Computed values

crystal; symmetry; system; method; remark; result
SrCa5Ag6; P2/m; neutral Va_Ca defect (site 2 of 3), 24-atom cell; r²SCAN; -; "average outward relaxation of the first-neighbor shell around the defect 0.070 angstrom; maximum change in position of a host atom 1.087 angstrom"
La2PdZn4Ga3; P-4m2; neutral Ga_La defect, 30-atom cell; r²SCAN; -; "average outward relaxation of the first-neighbor shell around the defect -0.006 angstrom; maximum change in position of a host atom 0.401 angstrom"
CeNi9Si2; I41/amd; neutral Si_Ni defect (10-fold site), 24-atom cell; r²SCAN; -; "average outward relaxation of the first-neighbor shell around the defect -0.014 angstrom; maximum change in position of a host atom 0.127 angstrom"
ordered Ga0.75Al0.25As; P21; neutral Ga_As defect (site 4 of 4), 64-atom cell; r²SCAN; -; "average outward relaxation of the first-neighbor shell around the defect -0.061 angstrom; maximum change in position of a host atom 0.292 angstrom"
Y3NbRu4; P4/mmm; neutral Y vacancy (14-fold site), 32-atom cell; r²SCAN; -; "average outward relaxation of the first-neighbor shell around the defect -0.021 angstrom; maximum change in position of a host atom 0.130 angstrom"
Ti2VCN2; I4mm; neutral Va_N defect (next to 5 Ti and 1 V), 30-atom cell; r²SCAN; -; "average outward relaxation of the first-neighbor shell around the defect 0.081 angstrom; maximum change in position of a host atom 0.113 angstrom"
Ba2Au3Cu; Fmmm; neutral Va_Au defect (site 2 of 2), 36-atom cell; r²SCAN; -; "average outward relaxation of the first-neighbor shell around the defect 0.010 angstrom; maximum change in position of a host atom 0.082 angstrom"
Zr6AuAg; I4/mmm; neutral Va_Au defect, 32-atom cell; r²SCAN; -; "average outward relaxation of the first-neighbor shell around the defect -0.012 angstrom; maximum change in position of a host atom 0.055 angstrom"
ordered InAs0.2Sb0.8; Cm; neutral Va_Sb defect (site 1 of 4), 30-atom cell; r²SCAN; -; "average outward relaxation of the first-neighbor shell around the defect -0.288 angstrom; maximum change in position of a host atom 0.963 angstrom"
Sr2ScRuO6; R-3; neutral Sc_Sr defect, 30-atom cell; r²SCAN; not the ground state; "average outward relaxation of the first-neighbor shell around the defect -0.019 angstrom; maximum change in position of a host atom 0.462 angstrom"
In3Al5PAs7; Pm; neutral Va_Al defect (site 2 of 5), 32-atom cell; r²SCAN; -; "average outward relaxation of the first-neighbor shell around the defect -0.046 angstrom; maximum change in position of a host atom 0.465 angstrom"
PtPd9Zn2; P4/mmm; neutral Pt vacancy, 48-atom cell; r²SCAN; -; "average outward relaxation of the first-neighbor shell around the defect -0.037 angstrom; maximum change in position of a host atom 0.064 angstrom"
Zr4Mo4CN7; Pm; neutral Va_N defect (site 1 of 7), 32-atom cell; r²SCAN; -; "average outward relaxation of the first-neighbor shell around the defect 0.070 angstrom; maximum change in position of a host atom 0.206 angstrom"
Ca2Ni4InSb3; P-4m2; neutral Ca vacancy, 30-atom cell; r²SCAN; -; "average outward relaxation of the first-neighbor shell around the defect -0.007 angstrom; maximum change in position of a host atom 0.066 angstrom"
Sc2InHf2N5; C2/m; neutral Va_N defect (next to 3 Hf and 3 Sc), 30-atom cell; GGA-PBEsol; -; "average outward relaxation of the first-neighbor shell around the defect 0.073 angstrom; maximum change in position of a host atom 0.090 angstrom"
Ag2Cu3In; P3m1; neutral Va_Cu defect (site 1 of 6), 48-atom cell; r²SCAN; -; "average outward relaxation of the first-neighbor shell around the defect -0.098 angstrom; maximum change in position of a host atom 0.513 angstrom"
Ti5Co4Pd; P4/mmm; neutral Va_Ti defect (site 3 of 3), 40-atom cell; GGA-PBEsol; -; "average outward relaxation of the first-neighbor shell around the defect -0.045 angstrom; maximum change in position of a host atom 0.170 angstrom"
Ga4AlAs4Sb; R3m; neutral Va_Ga defect (site 1 of 4), 30-atom cell; r²SCAN; -; "average outward relaxation of the first-neighbor shell around the defect -0.224 angstrom; maximum change in position of a host atom 0.442 angstrom"
YSc3C2S2; P3m1; neutral C_S defect (next to 6 Sc), 32-atom cell; r²SCAN; -; "average outward relaxation of the first-neighbor shell around the defect -0.135 angstrom; maximum change in position of a host atom 0.140 angstrom"
tellurium tetrabromide; C2/c; neutral Va_Br defect (1-fold site), 30-atom cell; r2SCAN+D3(BJ); -; "average outward relaxation of the first-neighbor shell around the defect -0.121 angstrom; maximum change in position of a host atom 0.128 angstrom"
UCu2Si2; P4/nmm; neutral Va_Cu defect (4-fold site), 30-atom cell; GGA-PBEsol; -; "average outward relaxation of the first-neighbor shell around the defect -0.144 angstrom; maximum change in position of a host atom 0.144 angstrom"
FeCo2Ga; P4/mmm; neutral Va_Ga defect, 32-atom cell; r²SCAN; -; "average outward relaxation of the first-neighbor shell around the defect -0.109 angstrom; maximum change in position of a host atom 0.112 angstrom"
rubidium copper trichloride; C2/c; neutral Va_Cl defect (site 2 of 3), 40-atom cell; GGA-PBEsol; doubtful: a label or description may not fit the structure that was computed; average outward relaxation of the first-neighbor shell around the defect 0.588 angstrom
TiMnIrGe; F-43m; neutral Ge_Ir defect, 32-atom cell; r²SCAN; -; "average outward relaxation of the first-neighbor shell around the defect 0.014 angstrom; maximum change in position of a host atom 0.053 angstrom"
Pb4Cd3SeTe6; P-1; neutral Te-on-Pb antisite (next to 1 Se and 5 Te), 28-atom cell; r²SCAN; -; "average outward relaxation of the first-neighbor shell around the defect 0.014 angstrom; maximum change in position of a host atom 0.491 angstrom"
VSnS4; P2/c; neutral Va_S defect (next to 2 Sn and 1 V), 24-atom cell; r2SCAN+D3(BJ); -; "average outward relaxation of the first-neighbor shell around the defect 0.259 angstrom; maximum change in position of a host atom 0.313 angstrom"
BaCoGa4; Pmma; neutral Ga_Co defect, 24-atom cell; r²SCAN; -; "average outward relaxation of the first-neighbor shell around the defect 0.123 angstrom; maximum change in position of a host atom 0.237 angstrom"
SnPt2S2Se4; P3m1; neutral S_Pt defect (next to 6 Se), 36-atom cell; r2SCAN+D3(BJ); -; "average outward relaxation of the first-neighbor shell around the defect 0.076 angstrom; maximum change in position of a host atom 0.102 angstrom"
Hf4RhCu; P4/mmm; neutral Rh-on-Hf antisite (next to 9 Hf and 4 Rh), 24-atom cell; r²SCAN; -; "average outward relaxation of the first-neighbor shell around the defect -0.004 angstrom; maximum change in position of a host atom 0.120 angstrom"
SiSn; Pmm2; neutral Si vacancy (site 6 of 6), 24-atom cell; r²SCAN; -; "average outward relaxation of the first-neighbor shell around the defect -0.006 angstrom; maximum change in position of a host atom 0.136 angstrom"
Fe5Al3; Im-3m; neutral Fe_Al defect, 32-atom cell; r²SCAN; -; "average outward relaxation of the first-neighbor shell around the defect -0.032 angstrom; maximum change in position of a host atom 0.082 angstrom"
MgZr3N; Pm-3m; neutral Va_Mg defect, 35-atom cell; r²SCAN; -; "average outward relaxation of the first-neighbor shell around the defect 0.000 angstrom; maximum change in position of a host atom 0.021 angstrom"